Simulation summary

compound & space group & case & method & result \\
\hline
SrAu4As4 & I4/m & - & GGA-PBEsol & cell volume per atom 23 Å³/atom \\
CaGa₄O₇ & C2/c & - & WC & computed smallest direct gap 2.666 eV \\
TiPtSe2Te2 & P3m1 & -3% uniaxial strain along [1-100] & rev-vdW-DF2 & DOS within ~0.2 eV of EF 0.396 states/eV per atom; E(ε) − E(0) 5.531 meV atom⁻¹; uniaxial normal stress (compression negative) -2.431 GPa \\
Zn₂TeSO₈ & P4̄m2 & - & GGA-PBEsol & cell volume per atom 23 Å³/atom \\
GeSc2Se2Te2 & R-3m & - & GGA-PBEsol & cell volume per atom 28 Å³/atom \\
Ba3Ga4Pb2 & C2/m & - & GGA-PBEsol & cell volume per atom 31 Å³/atom \\
Hf₃B₂ & P4/mbm & - & GGA-PBEsol & cell volume per atom 14 Å³/atom \\
In₄NAs₃ & Pmm2 & biaxial ε∥ = -0.75%, (001) plane & HSE06 hybrid DFT & computed electronic band gap 0.0 eV \\